Simulation summary

compound	symmetry	method	result	experiment
Ag2S	P4/nmm	r2SCAN+rVV10	electron effective mass 0.19 m_e	Ag2S (P21/c): electron mass 0.2 m_e (300 K)
Rb2BiPuTe4	No. 10	r2SCAN+rVV10	volume 38.5 Å³/atom	-
KNaTlSb	No. 216	r2SCAN+rVV10	calculated band gap 0.32 eV	-
Y2MgAg6	No. 12	r2SCAN	states at the Fermi level 0.49 per eV per atom	-